Computed values

Si–Si bond cleavage in the silicon cluster model SiF3-SiF3 by OH⁻ in aqueous solution, 3 added explicit waters, c(etchant) = 1 mol/L, along the associative path by LC-ωPBE-D3(BJ)/SMD//B3LYP-D4 (remark: this method missed its lab check; the change with temperature is unreliable) → lg(k/s⁻¹) per bond from Eyring theory at 80 °C and c(etchant) = 1 mol/L 4.2
cleavage of the Ge–Ge bond in the Ge cluster model Ge(OH)3-GeH3 by aqueous NH2O⁻, 3 added explicit waters, c(etchant) = 1 mol/L, along the associative path by ωB97M-V/C-PCM//B3LYP-D4 (remark: this method missed its lab check; the change with temperature is unreliable; ωB97M-V's barriers for Ge and SiGe are far above those from measured etch rates) → lg(k/s⁻¹) per bond from Eyring theory at 80 °C and c(etchant) = 1 mol/L 1.8
cleavage of the Y–O bond by aqueous F⁻ in the YCl2(H2O)-OY(OH)2(H2O) cluster model of Y2O3, explicit solvation by 3 further H2O, 1 mol dm⁻³ etchant, mechanism in which the metal first coordinates the new ligand by LC-ωPBE-D3(BJ)/SMD//B3LYP-D4 (remark: this method missed its lab check; the metal has fewer neighbors than in many solids, so may react far more easily than its film; the metal may hold too few waters; ωB97M-V's barriers on metals are below measured ones; forms with a further bridge, which can be much lower, were left out) → lg(k/s⁻¹) per bond from Eyring theory at 25 °C and c(etchant) = 1 mol/L 3.9
cleavage of the Ge–O bond by aqueous F⁻ in the GeH2(SiH3)-OH cluster model of SiGe, 3 added explicit waters, c(etchant) = 1 mol/L, along the associative path by PBE0-D3(BJ)/SMD//B3LYP-D4 (remark: this method missed its lab check; rough, as its top isn't a saddle) → lg(k/s⁻¹) per bond from Eyring theory at 25 °C and c(etchant) = 1 mol/L -2.0
the aqueous cleavage of the Si-N bond of SiF3-N(SiH3)2 (a cluster model of silicon nitride) by H3PO4, 4 further explicit waters, etchant at 1 mol/L, associative path by LC-ωPBE-D3(BJ)/SMD//B3LYP-D4 (remark: this method missed its lab check; the change with temperature is unreliable; ωB97M-V's Si-N barriers are far below those from measured etch rates) → lg(k/s⁻¹) per bond from Eyring theory at 80 °C and c(etchant) = 1 mol/L 7.2, lg(k/s⁻¹) per bond from Eyring theory at 160 °C and c(etchant) = 1 mol/L 6.2
the aqueous cleavage of the Al-O bond of AlCl2(H2O)-OAl(OH)2(H2O) (a cluster model of Al2O3) by water, 3 further explicit waters, in pure water, hydrolysis by LC-ωPBE-D3(BJ)/SMD//B3LYP-D4 (remark: this method missed its lab check; the change with temperature is unreliable; the metal has fewer neighbors than in many solids, so may react far more easily than its film; the metal may hold too few waters; ωB97M-V's barriers on metals are below measured ones; forms with a further bridge, which can be much lower, were left out) → log₁₀(k_TST/s⁻¹) per bond (pure H₂O, 80 °C) 5.4, log₁₀(k_TST/s⁻¹) per bond (pure H₂O, 160 °C) 6.8
the aqueous cleavage of the Si-C bond of Si(OH)F2-CH3 (a cluster model of a low-k organosilicate) by HF with H3O⁺, 3 further explicit waters, etchant at 1 mol/L, its parts already together, associative path by ωB97M-V/C-PCM//B3LYP-D4 (remark: this method missed its lab check; the change with temperature is unreliable) → log10 of the Eyring rate constant per bond (s⁻¹) at 80 °C and 1 M preassociated etchant -11.9
scission of the Si-O bond of Si(CH2Cl)(CH3)2-OSiH3 by water with the help of H3PO4 in aqueous medium, with Si(CH2Cl)(CH3)2-OSiH3 a cluster model of a silylated oxide or low-k film, direct mechanism with no adduct intermediate, 3 additional explicit waters, etchant concentration 1 mol/L by PBE0-D3(BJ)/SMD//B3LYP-D4 (remark: this method missed its lab check; the change with temperature is unreliable) → lg(k/s⁻¹) per bond from Eyring theory at 80 °C and c(etchant) = 1 mol/L -4.3, lg(k/s⁻¹) per bond from Eyring theory at 160 °C and c(etchant) = 1 mol/L -2.9
the aqueous cleavage of the Si-N bond of Si(NHSiH3)(NH2)2-NHSiH3 (a cluster model of silicon nitride) by HO2⁻ (keeping its O-O bond), 3 further explicit waters, etchant at 1 mol/L, associative path by r2SCAN-D4/SMD//B3LYP-D4 (remark: this method missed its lab check; the change with temperature is unreliable; ωB97M-V's Si-N barriers are far below those from measured etch rates) → lg(k/s⁻¹) per bond from Eyring theory at 80 °C and c(etchant) = 1 mol/L 5.1
the aqueous cleavage of the Si-Si bond of SiH2F-SiH3 (a cluster model of silicon) by F⁻ with NH4⁺, 3 further explicit waters, etchant at 1 mol/L, its parts already together, associative path by PBE0-D3(BJ)/SMD//B3LYP-D4 (remark: this method missed its lab check; the change with temperature is unreliable) → log10 of the Eyring rate constant per bond (s⁻¹) at 80 °C and 1 M preassociated etchant 1.5
In–O bond cleavage in InF2(H2O)-OIn(OH)2(H2O) (a cluster model of In2O3) by HF2⁻ in aqueous solution, explicit solvation by 3 further H2O, 1 mol dm⁻³ etchant, mechanism in which the metal first coordinates the new ligand by ωB97M-V/C-PCM//B3LYP-D4 (remark: this method missed its lab check; the change with temperature is unreliable; the metal has fewer neighbors than in many solids, so may react far more easily than its film; the metal may hold too few waters; ωB97M-V's barriers on metals are below measured ones; forms with a further bridge, which can be much lower, were left out) → lg(k/s⁻¹) per bond from Eyring theory at 80 °C and c(etchant) = 1 mol/L 5.2
oxidation of the Si–Ge bond in Si(GeH3)2(OH)-GeH3 (a cluster model of SiGe) by aqueous H2O2 in the presence of F⁻, microsolvated by 3 additional waters, 1 M etchant with its components preassociated, oxidation via a stepwise route by LC-ωPBE-D3(BJ)/SMD//B3LYP-D4 (remark: this method missed its lab check; the change with temperature is unreliable; ωB97M-V's barriers for Ge and SiGe are far above those from measured etch rates) → log10 of the Eyring rate constant per bond (s⁻¹) at 80 °C and 1 M preassociated etchant -4.3
the aqueous cleavage of the Si-O bond of Si(OH)3-OSiH3 (a cluster model of SiO2) by H3PO4, 2 further explicit waters, etchant at 1 mol/L, associative path by ωB97M-V/C-PCM//B3LYP-D4 (remark: this method missed its lab check; the change with temperature is unreliable) → lg(k/s⁻¹) per bond from Eyring theory at 80 °C and c(etchant) = 1 mol/L 0.7, lg(k/s⁻¹) per bond from Eyring theory at 160 °C and c(etchant) = 1 mol/L 1.0
oxidation by aqueous HO2⁻ of the Si–H bond in silicon modeled as a SiH(SiH3)(OH)–H cluster, with 3 extra water molecules treated explicitly, 1 mol L⁻¹ etchant, oxidation via a multistep mechanism by LC-ωPBE-D3(BJ)/SMD//B3LYP-D4 (remark: this method missed its lab check; the change with temperature is unreliable) → lg(k/s⁻¹) per bond from Eyring theory at 80 °C and c(etchant) = 1 mol/L 0.0
Sn-O bond breaking in Sn(CH3)2(OH)-OSn(OH)2CH3 by aqueous OH⁻, as a cluster model of a tin-oxo resist, with 3 extra water molecules treated explicitly, 1 mol L⁻¹ etchant, via hydrolysis by PBE0-D3(BJ)/SMD//B3LYP-D4 (remark: this method missed its lab check; the change with temperature is unreliable; rough, as its top isn't a saddle; the metal has fewer neighbors than in many solids, so may react far more easily than its film; the metal may hold too few waters; ωB97M-V's barriers on metals are below measured ones; forms with a further bridge, which can be much lower, were left out) → lg(k/s⁻¹) per bond from Eyring theory at 80 °C and c(etchant) = 1 mol/L 11.3
In–P bond cleavage in In(OH)2(H2O)-PH2 (a cluster model of InP) by OH⁻ in aqueous solution, with 3 extra water molecules treated explicitly, 1 mol L⁻¹ etchant, via hydrolysis by r2SCAN-D4/SMD//B3LYP-D4 (remark: this method missed its lab check; the change with temperature is unreliable; the metal has fewer neighbors than in many solids, so may react far more easily than its film; the metal may hold too few waters; ωB97M-V's barriers on metals are below measured ones) → lg(k/s⁻¹) per bond from Eyring theory at 80 °C and c(etchant) = 1 mol/L -1.9